formula  symmetry  system  theory  remark  result
rhodium  Fm3̄m, No. 225  suspended (111)-oriented film, 3.95 nm in thickness,, conduction along [12̄1] at 300 K, 18 atomic planes thick  PBEsol + non-self-consistent spin-orbit coupling on rescaled r2SCAN geometries  not checked against measurements; functionals differ widely on its moments  width-normalised ballistic conductance for a chemical potential shift of -0.2 eV 93.8 G₀/nm; width-normalised ballistic conductance for a chemical potential shift of -0.1 eV 91.1 G₀/nm; width-normalised ballistic conductance for a chemical potential shift of +0.1 eV 91.2 G₀/nm; width-normalised ballistic conductance for a chemical potential shift of +0.2 eV 92.2 G₀/nm
Ga dangling bond with three N back-bonds and added OH near the Si₃N₄ interface on the polar faces of GaN  -  Si₃N₄/GaN interface 1, gallium-polar (0001) orientation of the GaN, 0.6 Å into the GaN  HSE06  one site in one model; the site was built around H, so may be tight; a lower structure may be missing; the passivant also bonds to other atoms; its depth differs with its charge; not checked against measurements  ΔE_rxn for passivation against O₂ and H₂ molecules at a mid-gap EF of GaN (negative exothermic) -3.91 eV; reaction energy for defect + H₂O → passivated defect + 1/2 H₂ (negative if exothermic), Fermi level at midgap of GaN -1.30 eV
InAlP₂ (P-4m2) with 3.12% of the P sites occupied by C (6.8×10²⁰ cm⁻³)  -  ordered alloy phase, periodic dopants in the neutral charge state, undoped r2SCAN lattice vectors, spin-orbit effects omitted  LAK on r2SCAN geometries  not checked against measurements  energy of the conduction-band valley on the Γ→Z line at 0.21 of its length relative to the CB minimum, undoped host 0.137 eV; change on doping in the energy of the conduction valley at 0.21 of the way from Γ to Z relative to the band edge -0.021 eV; energy of the conduction valley at R relative to the band edge in the undoped host 0.323 eV; Δ energy of the R conduction valley above the CBM, doped vs. undoped -0.051 eV
second transition state in the aqueous cleavage of the Si-H bond of SiH(SiH3)2-H (a cluster model of silicon) by water  -  6 further explicit waters, in pure water, associative path; at this point: Si-H breaks and 2 H transfers  ωB97M-V/SMD//B3LYP-D4  -  Wiberg bond order (WBO) of the silicon–hydrogen bond to the leaving group 0.40; IAO partial charge of the central Si 0.53 e; leaving H atom charge (IAO) -0.33 e
amorphous indium-zinc oxide (1:2 In:Zn)  -  Zn atom (bonded to 4 O; 3.30 Å from the defect) at an O vacancy holding two H (charge +2; as one H on metal and a hydroxyl; the missing O was bonded to 1 In and 3 Zn; nearest metals Zn at 1.7 Å, In at 1.9 Å, Zn at 2.2 Å, Zn at 2.7 Å and In at 3.3 Å)  r2SCAN  not checked against measurements; a learned potential made the glass; without the cell's charged background, about 0.2 eV higher per unit of positive charge; with the core hole its sign may differ  initial-state zinc 1s core-electron binding energy minus its mean value in the film without defects -0.10 eV; defect-induced initial-state shift in the Zn 1s binding energy of the same atom 0.23 eV
tantalum nitride  P6̄2m, No. 189  vacancy-mediated titanium diffusion, Ta-site substitutional–vacancy pair, vacancy also on the Ta site  HSE06 on r2SCAN geometries  not checked against measurements; a hybrid on so coarse a k-mesh is unreliable in a metal; activation energies built on it missed their lab check  migration barrier within the (001) plane 4.01 eV
TiSi₂(001) (Strukturbericht C54, clean surface)  -  N atom (bonded to 2 C and Ta) of intact adsorbed Ta(NtBu)(NEt2)3, surface concentration Γ = 0.64 nm⁻²  RPBE ΔSCF on r2SCAN+rVV10 geometries  not checked against measurements; the thin slab distorts; the surface is metastable, as it has a lower form; partly dissociated, with a bond stretched by over 18%; at best metastable, as a reacted form is lower; a bond of the surface opens; a charge-transfer final state, so the main line may lie higher  core-level N 1s binding-energy shift (relative to N bonded to 2 C and Ta in gaseous Ta(NtBu)(NEt2)3, after adding the adsorbate-free surface's work function) -1.10 eV
hydroxylated α-Al₂O₃(0001), with 15.3 bridging OH per nm²  -  reaction O-H* + B(NMe2)3 → O-B(NMe2)2* + HNMe2 (first ligand exchange), lateral cell size 1.37 nm²  rev-vdW-DF2//r2SCAN+rVV10  not checked against measurements  adsorption energy prior to reaction (negative values indicate binding) -0.69 eV; final-state energy with the by-product desorbed, referenced to the isolated reactants 0.39 eV; reaction energy at the best site found, after byproduct desorption and relative to the separated reactants 0.15 eV; net energy change for adsorption plus surface reaction, starting from separated reactants and excluding product desorption -0.09 eV; ΔE_des (gaseous product) 0.48 eV
MgZn3Se4  P-43m  Nb on Zn's site, an ordered alloy  r2SCAN  the spin is unsure  local magnetic moment on the Nb atom in charge state 0, within its PAW sphere 1.96 μB
aqueous reaction of the HF₂⁻ ion with TiF₃-NHTi(OH)₃ (a model cluster for the oxidised surface of titanium nitride) that breaks the Ti–N bond  -  microsolvated by 3 additional H2O, etchant at 1 M, associative route (new group binds the metal first), not the lowest identified  ωB97M-V/C-PCM//B3LYP-D4  this method missed its lab check; rough, as a constrained structure stands in for a saddle; the metal has fewer neighbors than in many solids, so may react far more easily than its film; the metal may hold too few waters; ωB97M-V's barriers on metals are below measured ones; forms with a further bridge, which can be much lower, were left out  Gibbs free energy barrier at 25 °C (largest rise from the reactants or any preceding minimum) 57.9 kJ mol⁻¹
hydroxylated anatase TiO2(001), with 4.7 terminal OH per nm²  -  O atom (in C6H15O3Ti; bonded to C and Ti; one of 2 alike) of the adsorbed product of the step O-H* + Ti(OEt)4 → O-Ti(OEt)3* + EtOH, coverage 0.78 per nm²  r2SCAN+rVV10  the real surface's full reconstruction is left out; the product may have lower forms  d(O–C) 1.41 angstrom; d(O–Ti) 1.78 angstrom; height relative to the topmost heavy atom of the surface before adsorption 2.3 angstrom
β-gallium oxide  -  Ca_{Ga}–In_{Ga} complex, charge +1, spin 1, on the Ga site with 6 O at a mean 2.00 Å and the Ga site with 6 O at a mean 2.00 Å, about C1 symmetry, nucleus: Ca with 6 O at 2.13 to 2.32 Å, part of the defect, 2.32 Å from the atom with the most spin  r2SCAN on HSE06 geometries  the isotropic part lacks core polarization  isotropic ⁴³Ca hyperfine coupling a 2.77 MHz; anisotropic ⁴³Ca hyperfine constant b (A∥ = a + 2b) -0.26 MHz
α-cristobalite SiO2(101) with 4.9 single silanols per nm²  -  reaction O-ZnMe* + O3 → O-Zn(OOOMe)* (oxidant's insertion; following O-H* + ZnMe2 → O-ZnMe* + CH4; the grafted Zn is bonded to one O of the surface), 1.63 nm² cell  r2SCAN+rVV10  -  d(Zn-O) of the new bond, product 1.90 angstrom; d(C-O) of the new bond, product 1.43 angstrom
bare MgO(100)  -  ordered monolayer of the thiol C18H38S (R-SH → RS* + H*, R = octadecyl, H* on a surface anion), 3.79 molecules per nm², 1 per cell  BEEF-vdW on rev-vdW-DF2 geometries  not checked against measurements; protons moved, so the layer isn't quite the equation's product  grafting energy per molecule from the vapour onto the ungrafted surface (favourable when negative) -1.42 eV
Si vacancy with added H near the interface of SiO2 on 4H-SiC(11-20)  -  2.3 Å from interface 1, 4H-SiC side  HISS  one site in one model; the defect moves or rebonds away from this site; its rebonding leaves an atom further out short of a bond; the passivant doesn't stay bonded at the defect; its depth differs with its charge; not checked against measurements  passivation reaction energy referenced to H₂ molecules, with the Fermi level at midgap of 4H-SiC (negative = exothermic) -1.21 eV
Al-terminated D0₂₃-ZrAl₃(110) with adsorbed Al(CH₃CH(CH₂)CH₃)F₂  -  -  rev-vdW-DF2  this method missed its lab check  binding energy to the surface (negative if bound) -2.16 eV; energy of formation from Al(s), CH₄(g), HF(g) and H₂(g) -2.28 eV
Ga dangling bond backed by two As atoms and one O atom near the Al₂O₃ interface with the cation-terminated (001) face of In₀.₅Ga₀.₅As  -  0.5 Å into the In0.5Ga0.5As from interface 1, the upper cation-terminated (001) face of In0.5Ga0.5As against Al2O3, total charge 0, reaction: Ga-H + H′2 → Ga-H′ + HH′  r2SCAN  one path at one site in one model; not checked against measurements  initial-state energy relative to the isolated neutral passivated site and gas-phase H₂ -0.02 eV; energy of the transition state with respect to a lone neutral passivated site and a free H₂ molecule 1.31 eV; final-state energy minus the summed energies of the separate neutral passivated site and gas-phase H₂ molecule -0.01 eV
[Cu(H₂PO₂)(H₂O)₂](aq)  -  distorted T-shaped, singlet, ligand bound by 1 O; ligand, in any protonation state: hypophosphite  B3LYP-D4/C-PCM with no outer waters  -  O–H distance for the bond involving the most positive hydrogen atom 0.971 angstrom; vibrational ZPE 199.9 kJ mol⁻¹; CN of Cu 3
monolayer TiOF₂ in the NbOI₂ structure  -  relaxed from a polar start  r2SCAN  not checked against measurements; the polar form is unstable; another form is lower than the polar one  lattice constant along the metal-oxygen chain axis 3.745 angstrom; lattice parameter along the halogen-bridged axis 6.108 angstrom; thickness from atomic positions (z_max − z_min) 2.48 angstrom; dimerization of the metal atoms, long minus short metal–metal separation across the halogen bridges 0.000 angstrom; 2D electric polarization in the plane of the sheet 244 pC/m; cation effective charge over the full polar displacement 9.1 e
H-passivated Si(110) (one H per top Si atom) in which 9.6 H/nm² have been swapped for I  -  reaction H(surface) + HI(g) → I(surface) + H2(g), A = 1.25 nm² per surface cell  rev-vdW-DF2//r2SCAN+rVV10  r2SCAN+rVV10 missed its lab check on metals; a rebuilt layer, which a real surface needn't reach  average ΔE of reaction over the coverage range from zero to the present coverage -0.51 eV; mean reaction energy between 7.2 nm⁻² and this coverage -0.12 eV
m-zirconia  -  Ge_{Zr}–Y_{Zr} complex, most favourable atomic arrangement for each defect charge  DD-r2SCAN  not checked against measurements  lowest principal value of the elastic dipole tensor for q = -1, EF = E_VBM (positive = expansive) -8.7 eV; P2 (principal elastic dipole components ordered P1 ≤ P2 ≤ P3, positive = expansive), q = -1, EF = E_VBM 3.6 eV; elastic dipole tensor, max. principal value (q = -1, EF at VBM, > 0 for expansion) 11.1 eV
Si₃N₄ (amorphous, 4.3 NH₂ + 4.3 NH per nm²)  -  F atom (bonded to Si of the surface) of reacted hexafluorobutadiene (split into C4F5 (on N) and F (on Si)), surface concentration Γ = 0.86 nm⁻²  HSE06 ΔSCF on r2SCAN+rVV10 geometries  not checked against measurements; one small patch, and a learned potential made the glass; the surface is metastable, as it has a lower form; other products may be lower  F 1s core-level shift vs. gas-phase C₄F₆ (F bonded to C, F–C bond length 1.31 Å) -5.21 eV
amorphous gallium-zinc oxide (1:2 Ga:Zn)  -  Zn atom (bonded to 4 O; 3.93 Å from the defect) at an O vacancy with one H 2.4 Å away (charge -1; as H on metal; the missing O was bonded to 1 Ga and 3 Zn; the metals nearest to the vacant site are Zn at 1.6 Å, Ga at 1.8 Å, Zn at 2.0 Å, Zn at 2.5 Å and Zn at 3.5 Å)  HSE06 on r2SCAN geometries  such values missed their lab check; a learned potential made the glass; metals trap two of the electrons, and in HSE06 such forms are almost never as stable as charge +1  nuclear quadrupole coupling constant C_Q of ⁶⁷Zn 24.1 MHz
pristine Cu(100)  -  C atom (in C6H16NSi; bonded to 3 H and C; one of 4 alike) of reacted SiH3(NiPr2) (split into C6H16NSi (on Cu) and H (on Cu)), surface concentration Γ = 0.99 nm⁻²  r2SCAN on r2SCAN+rVV10 geometries  other products may be lower; the hole is probably overscreened in this small cell; a charge-transfer final state, so the main line may lie higher  q_Bader(C) with the core hole (hole charge included) -1.11 e; screening electrons gained by the adsorbate with the core hole (Bader count, which overstates charge transfer) 0.43